Computed values

When Au substituting for Ti in L12 TiPt3 [Pm-3m] (25% Au) is calculated with HISS, the density of states within about 0.4 eV of the Fermi level is 0.451 states/eV per atom.

We ran mTASK on the Nb_Zr defect in MnV3Zr2 [R-3m, No. 166] (1 out of 8) and found that its density of states within about 0.4 eV of the Fermi level is 0.938 states/eV per atom.

We ran DFT-r2SCAN on the Ir_Cu defect in T′-CuLa2O4 [I4/mmm, No. 139] (1 out of 5) (remark: doubtful: the run may have ended in a false, metastable or unconverged electronic or spin state) and found that its density of states within about 0.4 eV of the Fermi level is 0.173 states/eV per atom, its spin polarisation near the Fermi level is -58.69 %, its net spin moment of the cell is 2.955 μB and its largest spin moment on one atom is 1.086 μB.

We ran r²SCAN+SOC on the Bi_Sn defect in MoNbSn4 [I4/mcm, No. 140] (1 out of 16) and found that its density of states within about 0.4 eV of the Fermi level is 0.557 states/eV per atom.

We ran DFT-r2SCAN on Ga substituting for Pt in Pt2In3 [P-3m1] (1 in 12) and found that its density of states within about 0.4 eV of the Fermi level is 0.233 states/eV per atom.

When Ba2O6RuTi [P4/mmm, No. 123] is calculated with HSE12s, the density of states within about 0.4 eV of the Fermi level is 0.315 states/eV per atom.

When the v_Ba^× defect (site 2 of 3) in Ba6In2O [P21/c, No. 14] (periodic cell with 36 atoms) is calculated with DFT (LDA), the density of states within about 0.4 eV of the Fermi level is 0.949 states/eV per atom.

We ran DFT-r2SCAN on the As_Sn defect (site 2 of 4) in CGeSi6Sn4 [P1, No. 1] (1 out of 12) and found that its density of states within about 0.4 eV of the Fermi level is 0.132 states/eV per atom.

When the Bi_Sn defect in La3O3Sn [C2/m, No. 12] (1 out of 4) is calculated with r²SCAN+SOC (remark: doubtful: the average over energy may be far from the value at the Fermi level itself, and can even change the other way), the density of states within about 0.4 eV of the Fermi level is 0.198 states/eV per atom.

When the v_Ni^× defect (site 1 of 3) in Al6CoCu2Ni3 [Amm2, No. 38] (periodic cell with 24 atoms) is calculated with DFT-HSE06, the density of states within about 0.4 eV of the Fermi level is 0.273 states/eV per atom.

We ran rVV10 on the In_Sn defect (site 1 of 3) in PtS5Sn3Te3 [Cm, No. 8] (1 out of 6) and found that its density of states within about 0.4 eV of the Fermi level is 0.253 states/eV per atom.

When Ni4AuIn [F-43m] is calculated with r²SCAN+rVV10 (remark: not the ground state; doubtful), the density of states within about 0.4 eV of the Fermi level is 0.980 states/eV per atom.